Formula & System & Theory & Remark & C_Q(⁷¹Ga) [MHz] & Asymmetry η_Q of the quadrupole coupling tensor \\
\hline
amorphous InGaZnO4 (cooled at 270 K/ps) & Ga atom (bonded to 5 O at 1.81 to 2.12 Å), defect-free, quenched sample 5 & DFT (r2SCAN) & such values missed their lab check; a learned potential made the glass & -22.3 & 0.15 \\